Simulation summary

crystal; case; functional; remark; initial-state O 1s binding energy relative to the average for oxygen in the defect-free film [eV]; O 1s binding energy shift in the initial-state approximation, relative to the same atom without the defect [eV]
amorphous InGaZnO4; "O atom (bonded to 2 Ga and 1 Zn; 3.50 Å from the defect) at an O vacancy holding one H (charge +1; as H on metal; the missing O was bonded to 1 In and 3 Zn; nearest metals Zn at 1.8 Å, Zn at 2.0 Å, In at 2.2 Å, Zn at 2.6 Å and Ga at 3.3 Å)"; r²SCAN; "not checked against measurements; a learned potential made the glass; without the cell's charged background, about 0.2 eV higher per unit of positive charge; with the core hole its sign may differ"; 0.05; 0.01